Within DFT-LDA, TaRu3 (Pm-3m) is found to have an electronic density of states near the Fermi level (within about 0.2 eV) of 1.059 states/eV per atom and an average v_F of 5.070 10⁵ m/s. Within PW91, WP (P-6m2) is found to have an electronic density of states near the Fermi level (within about 0.2 eV) of 0.379 states/eV per atom and an average v_F of 6.846 10⁵ m/s. Co2Au (P63/mmc) (at 6 GPa) was studied in SCAN, where its electronic density of states near the Fermi level (within about 0.2 eV) equals 0.861 states/eV per atom, its spin polarization near E_F equals -69.57 % and its maximum atom-resolved spin moment equals 1.976 μB. Within r2SCAN meta-GGA, Pt2AuSn (Fm-3m, No. 225) (keeping the Ni2AuSn lattice) is found to have an electronic density of states near the Fermi level (within about 0.2 eV) of 0.321 states/eV per atom and an average v_F of 11.26 10⁵ m/s. Within DFT-LDA, Ge2SbGaTe5 (P3m1, No. 156) is found to have an electronic density of states near the Fermi level (within about 0.2 eV) of 0.280 states/eV per atom. Within LAK, Sr2TaSnO6 (P4/mmm, No. 123) (remark: doubtful) is found to have an electronic density of states near the Fermi level (within about 0.2 eV) of 0.118 states/eV per atom. TiWTe4 (P-6m2) was studied in r2SCAN+rVV10 (remark: doubtful: the k-mesh, or the interpolation on it, may be too coarse), where its electronic density of states near the Fermi level (within about 0.2 eV) equals 0.236 states/eV per atom. NbTaSe2Te2 (P-6m2, No. 187) (3 GPa) was studied in DFT-LDA, where its electronic density of states near the Fermi level (within about 0.2 eV) equals 1.030 states/eV per atom. Pt2CuAl (P4/mmm, No. 123) was studied in DFT (PBEsol), where its electronic density of states near the Fermi level (within about 0.2 eV) equals 0.181 states/eV per atom and its average v_F equals 6.110 10⁵ m/s. Within LAK, FeCoPd (I4mm, No. 107) is found to have an electronic density of states near the Fermi level (within about 0.2 eV) of 0.570 states/eV per atom, an average v_F of 4.129 10⁵ m/s, a spin polarization near E_F of -62.19 % and a maximum atom-resolved spin moment of 3.165 μB. Within DFT (PBE), AuCu2Sn (Amm2) (+0.5% biaxial strain in the (001) plane) is found to have an electronic density of states near the Fermi level (within about 0.2 eV) of 0.289 states/eV per atom, an E(ε) − E(0) of -0.048 meV/atom and an average in-plane stress (tensile positive) of 0.211 GPa. Ru4PtNi3 (P4/mmm) (on the lattice of Fe4PtNi3) was studied in DFT (PBEsol), where its electronic density of states near the Fermi level (within about 0.2 eV) equals 1.264 states/eV per atom. SnGe (P63/mmc) was studied in DFT (PBE), where its electronic density of states near the Fermi level (within about 0.2 eV) equals 0.520 states/eV per atom. Hf2VCN2 (Imm2, No. 44) ((010) in-plane biaxial strain of -3%) was studied in WC (remark: not the ground state; doubtful), where its electronic density of states near the Fermi level (within about 0.2 eV) equals 0.479 states/eV per atom. Within rSCAN, TiNbCN (P3m1, No. 156) (keeping the TiMoCN lattice) is found to have an electronic density of states near the Fermi level (within about 0.2 eV) of 0.501 states/eV per atom. MoW2N3 (I4/mmm, No. 139) (2 GPa) was studied in DFT-LDA, where its electronic density of states near the Fermi level (within about 0.2 eV) equals 0.308 states/eV per atom. PdPt3SiGe3 (Pm) (-1.5% biaxial strain in the (001) plane, other dimensions held) was studied in r2SCAN meta-GGA, where its electronic density of states near the Fermi level (within about 0.2 eV) equals 0.265 states/eV per atom, its E(ε) − E(0) equals 8.763 meV/atom and its average in-plane stress (tensile positive) equals -5.825 GPa. Within DFT-LDA, CuZn3Sn2 (Pmm2, No. 25) is found to have an electronic density of states near the Fermi level (within about 0.2 eV) of 0.298 states/eV per atom. Ga3BSb4 (P3m1, No. 156) was studied in DFT-LDA (remark: doubtful), where its electronic density of states near the Fermi level (within about 0.2 eV) equals 0.058 states/eV per atom. PdFe (Pm-3m, No. 221) (keeping the CoFe lattice) was studied in DFT (PBE), where its electronic density of states near the Fermi level (within about 0.2 eV) equals 1.185 states/eV per atom, its average v_F equals 3.324 10⁵ m/s, its spin polarization near E_F equals -83.63 % and its maximum atom-resolved spin moment equals 2.967 μB. As measured, unstrained PdFe (CuAu type, P4/mmm) has an ordered moment of 2.9 μB (for Fe, ordered state). Within DFT (PBE), L10 NiFe (P4/mmm) is found to have an electronic density of states near the Fermi level (within about 0.2 eV) of 0.632 states/eV per atom, an average v_F of 4.603 10⁵ m/s, a spin polarization near E_F of -45.15 %, a maximum atom-resolved spin moment of 2.649 μB and a relative energy E_rel (reference: C2/m structure) of -38.31 meV/atom. In experiments on Fe0.5Ni0.5 (alloy, Fm-3m), the ordered moment is 2.6 μB (for Fe, neutron diffraction and magnetometry). Within WC, ordered Zr0.5Ti0.5Si (P21/m, No. 11) is found to have an electronic density of states near the Fermi level (within about 0.2 eV) of 0.291 states/eV per atom. Within DFT (PBE), CaF2-type nickel disilicide ((001) in-plane biaxial strain of +1.5%) is found to have an electronic density of states near the Fermi level (within about 0.2 eV) of 0.305 states/eV per atom, an average v_F of 6.861 10⁵ m/s, an E(ε) − E(0) of 2.547 meV/atom and an average in-plane stress (tensile positive) of 1.787 GPa. Within DFT (PBEsol), MnCoSn2O6 (R3, No. 146) (-3.6% equibiaxial strain in (0001), other strain components zero) is found to have an electronic density of states near the Fermi level (within about 0.2 eV) of 0.565 states/eV per atom, a spin polarization near E_F of 97.01 %, a maximum atom-resolved spin moment of 4.081 μB, an E(ε) − E(0) of 42.71 meV/atom and an average in-plane stress (tensile positive) of -17.45 GPa.